DFT results

compound	symmetry	case	functional	remark	result
bare zinc-blende ZnS(110)	-	N atom (bonded to 2 C, and to Zn of the surface) of intact adsorbed pyridine, surface concentration Γ = 0.82 nm⁻²	r²SCAN on r²SCAN+rVV10 geometries	-	Bader charge of N (ground state) -1.35 e
amorphous HfO2 between TiN(001) electrodes	-	N atom (bonded to 4 Ti at 1.98 to 2.09 Å; 2.2 Å from the defect's centre; in the electrode's outer plane) at a Ti vacancy (in the electrode's outer plane) in a stack	DFT (r2SCAN)	one small model of the interface; the stack has a lower, rebuilt form	Bader charge of N (ground state) -1.54 e
single N atom inserted into amorphous Ru70Ta30	-	in one cell, at the most stable site, with nearby atoms Ta 2.00, Ta 2.03, Ta 2.05, Ru 2.21, Ru 2.29 Å away	DFT (r2SCAN)	a most stable site has a host atom moved to another place, and a lower one may have been missed; a learned potential made the glass	Bader charge of N -1.44 e; rough partial volume of N 6.1 Å³; largest displacement of a host atom (one of Ru) 3.19 Å
clean c-TaN(100) with a distorted structure	-	surface N atom (bonded to 4 Ta, and to Hf of the adsorbate; 0.2 Å above the adsorbate-free surface's top heavy atom) beside intact adsorbed Hf(NMe2)4, surface concentration Γ = 0.65 nm⁻²	r²SCAN on r²SCAN+rVV10 geometries	the thin slab distorts; the surface is metastable, as it has a lower form	Bader charge of N (ground state) -1.66 e; Bader charge of N (with the core hole, counting its charge) -1.40 e
hexagonal boron nitride	-	Be(B), at the measured lattice, charge -1, atom: N with 2 B at 1.40 Å and 1 Be at 1.55 Å, 1.5 Å from the defect	DFT (r2SCAN)	-	Bader charge of N (ground state) -2.25 e; change in the Bader charge of N (from the perfect crystal) -0.03 e
β-Si3N4(0001) with 6.0 NH2 and 6.0 NH per nm²	-	N atom (in H5N2Si; bonded to H, N and Si; accepting an H bond from N) of the adsorbed product of the step N-SiH2Cl* + N2H4 → N-SiH2(NHNH2)* + HCl (earlier: SiH2Cl2 binds at N-H and loses Cl as HCl), coverage 0.67 per nm²	r²SCAN on r²SCAN+rVV10 geometries	the product may have lower forms	Bader charge of N (ground state) -1.20 e; Bader charge of N (with the core hole, counting its charge) -1.06 e; adsorbate's gain of Bader electrons with the core hole (which overstates the charge transfer) 0.14
wurtzite GaN	P63mc	Ca on Ga's site next to interstitial Ga, charge 0	DFT (r2SCAN)	-	Bader charge of N (one atom 0.2 Å from the defect's centre) -1.67 e; Bader charge of Ga (one atom 1.9 Å from the defect's centre) 1.56 e; Bader charge of Ga (one atom 2.1 Å from the defect's centre, the lower in value of 2 sorts there) 0.83 e; Bader charge of Ga (mean over 2 atoms 2.1 Å from the defect's centre, the higher in value of 2 sorts there) 1.59 e; Bader charge of N (one atom 3.0 Å from the defect's centre) -1.65 e; Bader charge of N (one atom 3.1 Å from the defect's centre) -1.64 e
Si2N2O	Cmc21	vacancy of N, charge +3, atom: N with 4 Si at 1.79 to 2.04 Å, 4.5 Å from the defect	DFT (r2SCAN)	metastable, as the same atoms form a lower defect; a lower, rearranged state exists	Bader charge of N (ground state) -2.30 e; change in the Bader charge of N (from the perfect crystal) 0.01 e
TiN(001)/amorphous SiO2/TiN(001) with an excess of 1.7 O atoms nm⁻²	-	N atom (bonded to 5 Ti at 2.04 to 2.11 Å; 2.1 Å from the defect's centre; 2.2 Å into the electrode from the electrode's outer plane) at a Ti vacancy (in the electrode's outer plane) in a stack	DFT (r2SCAN)	one small model of the interface	Bader charge of N (ground state) -1.69 e
(2×1)-reconstructed Ge(100) surface with one Ge–OH and one Ge–H per dimer, all Ge–OH on the same side of the row	-	N atom (in C11H24HfN3; bonded to H, 2 C and Hf; donating an H bond to O) of reacted HfCp(NMe2)3 (turned into C11H24HfN3 (with H from the slab, on O)), surface concentration Γ = 0.78 nm⁻²	r²SCAN on r²SCAN+rVV10 geometries	other products may be lower	Bader charge of N (ground state) -1.17 e; Bader charge of N (with the core hole, counting its charge) -1.20 e; adsorbate's gain of Bader electrons with the core hole (which overstates the charge transfer) 0.11
clean (110)-oriented InP surface	-	N atom (bonded to P and 3 In of the surface) of reacted NF3 (split into N (on In and P), 2 × F (on P) and F (on In)), surface concentration Γ = 0.68 nm⁻²	r²SCAN on r²SCAN+rVV10 geometries	other products may be lower	Bader charge of N (ground state) -1.75 e; Bader charge of N (with the core hole, counting its charge) -1.46 e; adsorbate's gain of Bader electrons with the core hole (which overstates the charge transfer) 0.63
tantalum hemicarbide (Ta2C)	P-3m1	nitrogen trapped by the tantalum vacancy, N environment: 5 Ta + 1 C, off-lattice host C	DFT (r2SCAN)	-	Bader charge of N -1.63 e; Bader volume of N 10.6 Å³